With r2SCAN, we obtain for an extra Rh atom in organosilicate glass (SiCOH), CH2 bridge fraction 25% (charge +3, mean over cells' lowest sites) (remark: this method missed its lab check; the glass is a bond-switching model) a first-neighbour distance of the Rh atom of 2.04 Å.
Calculations on an extra Rh atom in amorphous Ge2As3Se5 (charge 0, mean over cells' lowest sites) with r2SCAN (remark: this method missed its lab check; a learned potential made the glass; charge or spin leaves the guest in some cells; the guest binds to a flaw of the glass in some cells) yield a first-neighbour distance of the Rh atom of 2.42 Å.